## hexagonal Ca3AgHf3F20 (calcium silver hafnium fluoride) (P63/m)
DFT (r2SCAN) results
n(Ag 4d) per atom summed over filled states: 9.3
mean energy of the filled silver 4d states measured from the valence band edge: -1.63 eV
n(Hf 5d) per atom summed over filled states: 1.4
mean energy of the filled hafnium 5d states measured from the valence band edge: -3.82 eV
n(F 2p) per atom summed over filled states: 5.6
mean energy of the filled fluorine 2p states measured from the valence band edge: -2.62 eV

## orthorhombic RbSr2RuO5 (rubidium strontium ruthenium oxide) (Immm)
DFT (r2SCAN) results
n(Rb 4p) per atom summed over filled states: 6.0
mean energy of the filled rubidium 4p states measured from the valence band edge: -9.76 eV
n(Ru 4d) per atom summed over filled states: 5.6
mean energy of the filled ruthenium 4d states measured from the valence band edge: -3.95 eV
n(O 2p) per atom summed over filled states: 5.1
mean energy of the filled oxygen 2p states measured from the valence band edge: -2.18 eV

## orthorhombic Sr-Rh-Ir-Ga compound Sr2RhIrGa4 (Amm2)
DFT (r2SCAN) results
n(Ga 4p) per atom summed over filled states: 2.3
centre of gravity of the occupied Ga 4p states with respect to the Fermi energy: -2.86 eV

## orthorhombic BaCaAuTe3 (barium calcium gold telluride) (Cmcm)
r2SCAN+rVV10 results
n(Ba 5p) per atom summed over filled states: 6.0
centre of gravity of the occupied Ba 5p states with respect to the Fermi energy: -13.06 eV
n(Au 5d) per atom summed over filled states: 9.7
centre of gravity of the occupied Au 5d states with respect to the Fermi energy: -3.94 eV
n(Te 5s) per atom summed over filled states: 1.9
centre of gravity of the occupied Te 5s states with respect to the Fermi energy: -10.47 eV

## rhombohedral GaSeSi (R-3m)
r2SCAN+rVV10 results
n(Ga 4s) per atom summed over filled states: 1.1
mean energy of the filled gallium 4s states measured from the valence band edge: -7.21 eV
n(Ga 4p) per atom summed over filled states: 1.8
n(Si 3p) per atom summed over filled states: 2.9
mean energy of the filled silicon 3p states measured from the valence band edge: -3.60 eV
n(Se 4p) per atom summed over filled states: 4.4

## La2Rh4PtSb3 (P-4m2)
DFT (r2SCAN) results
n(La 5d) per atom summed over filled states: 2.1
centre of gravity of the occupied La 5d states with respect to the Fermi energy: -2.68 eV
n(La 4f) per atom summed over filled states: 0.2
centre of gravity of the occupied La 4f states with respect to the Fermi energy: -1.76 eV
n(Rh 4d) per atom summed over filled states: 8.5
centre of gravity of the occupied Rh 4d states with respect to the Fermi energy: -2.53 eV

## orthorhombic Y-Ta-Pd-Sn compound YTaPd2Sn2 (Pmn21)
DFT (r2SCAN) results
n(Sn 5s) per atom summed over filled states: 1.4
mean energy of the filled tin 5s states measured from the valence band edge: -7.64 eV
n(Sn 5p) per atom summed over filled states: 3.0
mean energy of the filled tin 5p states measured from the valence band edge: -2.53 eV

## LiTl2Pu3O12 (C2/m)
r2SCAN+U results
n(Tl 6s) per atom summed over filled states: 1.8
mean energy of the filled thallium 6s states measured from the valence band edge: -3.09 eV
n(Tl 6p) per atom summed over filled states: 0.3
mean energy of the filled thallium 6p states measured from the valence band edge: -2.67 eV
n(Pu 6d) per atom summed over filled states: 1.6
mean energy of the filled plutonium 6d states measured from the valence band edge: -3.74 eV

## C11H14AuCl4NOS (P-1)
r2SCAN+rVV10 results
n(Cl 3p) per atom summed over filled states: 5.4
mean energy of the filled chlorine 3p states measured from the valence band edge: -1.67 eV

## cubic Fr2PdH6 (francium palladium hydride) (Fm-3m)
DFT (r2SCAN) results
n(Pd 4d) per atom summed over filled states: 9.0
mean energy of the filled palladium 4d states measured from the valence band edge: -2.11 eV
n(H 1s) per atom summed over filled states: 1.3
mean energy of the filled hydrogen 1s states measured from the valence band edge: -1.24 eV

## huntite-type B4CeO12Sc3
r2SCAN+U results
n(Ce 5d) per atom summed over filled states: 1.0
mean energy of the filled cerium 5d states measured from the valence band edge: -4.96 eV
n(Ce 4f) per atom summed over filled states: 1.2
mean energy of the filled cerium 4f states measured from the valence band edge: -0.23 eV
n(Sc 3d) per atom summed over filled states: 1.1
mean energy of the filled scandium 3d states measured from the valence band edge: -5.10 eV

## La3NiGa3 (C2/m)
DFT (r2SCAN) results
n(Ga 4s) per atom summed over filled states: 1.2
centre of gravity of the occupied Ga 4s states with respect to the Fermi energy: -6.03 eV
n(Ga 4p) per atom summed over filled states: 2.2
centre of gravity of the occupied Ga 4p states with respect to the Fermi energy: -1.68 eV

## monoclinic C4H14I6N2Pb (P21/c)
r2SCAN+rVV10 results
n(Pb 6p) per atom summed over filled states: 1.6
mean energy of the filled lead 6p states measured from the valence band edge: -3.15 eV
n(C 2p) per atom summed over filled states: 3.0
mean energy of the filled carbon 2p states measured from the valence band edge: -5.72 eV
n(I 5p) per atom summed over filled states: 5.3
mean energy of the filled iodine 5p states measured from the valence band edge: -1.37 eV

## rhombohedral SSbTi2 (R3m)
DFT (r2SCAN) results
n(Ti 3d) per atom summed over filled states: 3.1
centre of gravity of the occupied Ti 3d states with respect to the Fermi energy: -2.53 eV
n(Sb 5s) per atom summed over filled states: 1.6
centre of gravity of the occupied Sb 5s states with respect to the Fermi energy: -10.13 eV
n(Sb 5p) per atom summed over filled states: 3.7
centre of gravity of the occupied Sb 5p states with respect to the Fermi energy: -3.44 eV

## cubic Lu3TlN (lutetium thallium nitride) (Pm-3m)
DFT (r2SCAN) results
n(Lu 5d) per atom summed over filled states: 1.9
centre of gravity of the occupied Lu 5d states with respect to the Fermi energy: -2.91 eV
n(Lu 4f) per atom summed over filled states: 14
centre of gravity of the occupied Lu 4f states with respect to the Fermi energy: -5.43 eV
n(Tl 6s) per atom summed over filled states: 1.2
centre of gravity of the occupied Tl 6s states with respect to the Fermi energy: -7.86 eV

## tetragonal Sc-Al compound Sc2Al (I4/mmm)
DFT (r2SCAN) results
n(Sc 3d) per atom summed over filled states: 1.9
centre of gravity of the occupied Sc 3d states with respect to the Fermi energy: -1.11 eV
n(Al 3p) per atom summed over filled states: 2.5
centre of gravity of the occupied Al 3p states with respect to the Fermi energy: -2.33 eV

## tetragonal Sc-Pt-Al compound Sc4PtAl3 (P4/mmm)
DFT (r2SCAN) results
n(Sc 3d) per atom summed over filled states: 1.9
centre of gravity of the occupied Sc 3d states with respect to the Fermi energy: -2.22 eV
n(Pt 5d) per atom summed over filled states: 9.0
centre of gravity of the occupied Pt 5d states with respect to the Fermi energy: -3.92 eV
n(Al 3p) per atom summed over filled states: 2.4
centre of gravity of the occupied Al 3p states with respect to the Fermi energy: -2.78 eV

## monoclinic V4Mn2Zn3C3 (vanadium manganese zinc carbide) (C2/c)
DFT (r2SCAN) results
n(V 3d) per atom summed over filled states: 4.0
centre of gravity of the occupied V 3d states with respect to the Fermi energy: -2.41 eV
n(Mn 3d) per atom summed over filled states: 5.7
centre of gravity of the occupied Mn 3d states with respect to the Fermi energy: -2.66 eV
n(Zn 3d) per atom summed over filled states: 10
centre of gravity of the occupied Zn 3d states with respect to the Fermi energy: -7.05 eV

## BaMoOF4 (Pbcm)
r2SCAN+U results
n(F 2p) per atom summed over filled states: 5.7
mean energy of the filled fluorine 2p states measured from the valence band edge: -4.52 eV

## monoclinic S6Si2Sn (C2/c)
DFT (r2SCAN) results
n(Sn 5s) per atom summed over filled states: 1.2
mean energy of the filled tin 5s states measured from the valence band edge: -8.20 eV
n(Sn 5p) per atom summed over filled states: 1.9
n(Si 3p) per atom summed over filled states: 2.2
n(S 3p) per atom summed over filled states: 4.6
mean energy of the filled sulfur 3p states measured from the valence band edge: -2.37 eV

## monoclinic SSc6Se2Te3 (C2/m)
DFT (r2SCAN) results
n(Se 4p) per atom summed over filled states: 4.8
centre of gravity of the occupied Se 4p states with respect to the Fermi energy: -4.96 eV
n(S 3p) per atom summed over filled states: 4.5
centre of gravity of the occupied S 3p states with respect to the Fermi energy: -5.90 eV

## triclinic C16H22N2O5 (P1)
r2SCAN+rVV10 results
n(C 2p) per atom summed over filled states: 2.7
mean energy of the filled carbon 2p states measured from the valence band edge: -4.80 eV
n(H 1s) per atom summed over filled states: 0.7
mean energy of the filled hydrogen 1s states measured from the valence band edge: -5.12 eV
n(O 2p) per atom summed over filled states: 4.5
mean energy of the filled oxygen 2p states measured from the valence band edge: -3.48 eV

## tetragonal Ba4Ga4SnSe12 (barium gallium tin selenide) (P-421c)
r2SCAN+rVV10 results
n(Ba 5p) per atom summed over filled states: 6.0
mean energy of the filled barium 5p states measured from the valence band edge: -12.32 eV
n(Ga 4s) per atom summed over filled states: 1.0
mean energy of the filled gallium 4s states measured from the valence band edge: -7.10 eV
n(Ga 4p) per atom summed over filled states: 1.8
n(Sn 5s) per atom summed over filled states: 1.3

## YBi (P63/mmc)
r2SCAN+rVV10 results
n(Y 4d) per atom summed over filled states: 1.9
n(Bi 6s) per atom summed over filled states: 1.6
centre of gravity of the occupied Bi 6s states with respect to the Fermi energy: -10.80 eV
n(Bi 6p) per atom summed over filled states: 3.9
centre of gravity of the occupied Bi 6p states with respect to the Fermi energy: -2.28 eV

## trigonal V-Ni-Ga compound V3Ni4Ga2 (P-3m1)
DFT (r2SCAN) results
n(V 3d) per atom summed over filled states: 3.9
centre of gravity of the occupied V 3d states with respect to the Fermi energy: -2.30 eV
n(Ni 3d) per atom summed over filled states: 8.8
centre of gravity of the occupied Ni 3d states with respect to the Fermi energy: -2.49 eV
n(Ga 4s) per atom summed over filled states: 1.2
centre of gravity of the occupied Ga 4s states with respect to the Fermi energy: -7.97 eV

## monoclinic Ni-Ru-Pt compound Ni4RuPt3 (C2/m)
DFT (r2SCAN) results
n(Ni 3d) per atom summed over filled states: 8.7
centre of gravity of the occupied Ni 3d states with respect to the Fermi energy: -2.09 eV
n(Ru 4d) per atom summed over filled states: 7.3
centre of gravity of the occupied Ru 4d states with respect to the Fermi energy: -2.85 eV
n(Pt 5d) per atom summed over filled states: 9.0
centre of gravity of the occupied Pt 5d states with respect to the Fermi energy: -3.70 eV

## rhombohedral Ba-Pd-In compound BaPd2In (R-3m)
DFT (r2SCAN) results
n(In 5p) per atom summed over filled states: 2.3
centre of gravity of the occupied In 5p states with respect to the Fermi energy: -2.46 eV

## tetragonal BaMg2PtSi (barium magnesium platinum silicide) (I4mm)
DFT (r2SCAN) results
n(Ba 5p) per atom summed over filled states: 6.0
centre of gravity of the occupied Ba 5p states with respect to the Fermi energy: -13.48 eV
n(Pt 5d) per atom summed over filled states: 9.4
centre of gravity of the occupied Pt 5d states with respect to the Fermi energy: -3.04 eV
n(Si 3p) per atom summed over filled states: 4.0
centre of gravity of the occupied Si 3p states with respect to the Fermi energy: -1.99 eV

## C15H12N2O2S (P21)
r2SCAN+rVV10 results
n(N 2p) per atom summed over filled states: 3.4
mean energy of the filled nitrogen 2p states measured from the valence band edge: -6.66 eV
n(S 3p) per atom summed over filled states: 4.4
mean energy of the filled sulfur 3p states measured from the valence band edge: -1.53 eV

## Mo3Ni (Cmmm)
DFT (r2SCAN) results
n(Mo 4d) per atom summed over filled states: 5.2
centre of gravity of the occupied Mo 4d states with respect to the Fermi energy: -3.00 eV
n(Ni 3d) per atom summed over filled states: 8.8
centre of gravity of the occupied Ni 3d states with respect to the Fermi energy: -2.23 eV

## La2Pt4Al3Sn (P-4m2)
DFT (r2SCAN) results
n(Al 3p) per atom summed over filled states: 2.1
centre of gravity of the occupied Al 3p states with respect to the Fermi energy: -3.25 eV
n(Sn 5s) per atom summed over filled states: 1.3
centre of gravity of the occupied Sn 5s states with respect to the Fermi energy: -8.02 eV
n(Sn 5p) per atom summed over filled states: 2.7
centre of gravity of the occupied Sn 5p states with respect to the Fermi energy: -3.49 eV

## orthorhombic Ba2FeS5Sb (Pnma)
r2SCAN+rVV10 results
n(Ba 5p) per atom summed over filled states: 6.0
mean energy of the filled barium 5p states measured from the valence band edge: -12.30 eV
n(Fe 3d) per atom summed over filled states: 6.2
mean energy of the filled iron 3d states measured from the valence band edge: -3.72 eV
n(Sb 5s) per atom summed over filled states: 1.8
mean energy of the filled antimony 5s states measured from the valence band edge: -8.18 eV